substrate-free Hf0.5Zr0.5O2 film 6 cation layers thick, cut parallel to the (111) plane of the monoclinic P21/c crystal, Hf/Zr alternating planes, non-passivated, 2 Gd_Hf and 1 V_O in each 49 Å² cell, dopants placed in the second cation layer by r²SCAN on r²SCAN+rVV10 geometries (remark: the same calculation in r2SCAN+rVV10 missed its lab check) → segregation energy (mid-film reference, negative values favorable) -0.627 eV per Gd